First-principles data

* a single Cu adatom at a close-packed step, with Ti in every second site of its edge, of Cu(100): DFT-PBEsol (remark: the added element's arrangement is assumed) energy change on moving from the terrace to the foot of the step -0.531 eV
* isolated ruthenium adatom at an A step on Ru(0001): DFT-PBEsol energy change on moving from the terrace to the foot of the step -1.194 eV
* single W adatom at a close-packed step of Mo(110): DFT-PBEsol energy change on moving from the terrace to the foot of the step -0.735 eV
* one adsorbed Ir atom at an A-type step (square microfacet) of Ir(111) with an alternating Ir–In step edge: r²SCAN+rVV10 (remark: the adatom is metastable, as it's lower once it enters or rearranges the surface; the added element's arrangement is assumed) energy change on moving from the terrace to the foot of the step -1.522 eV
* isolated Mo(ads) at step B (triangular microfacet) of Al(111): RPBE (remark: the adatom is metastable, as it's lower once it enters or rearranges the surface; functionals disagree on its spin) energy change on moving from the terrace to the foot of the step -1.453 eV
* isolated Cu(ads) at step B (triangular microfacet) of Co(0001): RPBE energy change on moving from the terrace to the foot of the step -0.414 eV
* single Rh adatom at an Al-substituted B-type step of Rh(111), with every second edge atom replaced by Al: r²SCAN+rVV10 (remark: the adatom is metastable, as it's lower once it enters or rearranges the surface; the slab's magnetism may be an artefact; the added element's arrangement is assumed) energy change on moving from the terrace to the foot of the step -0.914 eV
* a single W adatom at a B step (with a triangular microfacet) of Pt(111): DFT-PBEsol (remark: the adatom is metastable, as it's lower once it enters or rearranges the surface) energy change on moving from the terrace to the foot of the step -1.390 eV